Calculated properties

compound  space group  system  functional  E_strained − E_unstrained [meV/atom]  shearing stress (τ) [GPa]
ZrPtSi  Pnma  +5.4% shear deformation between [001] and [010]  optB88-vdW  15.77  5.560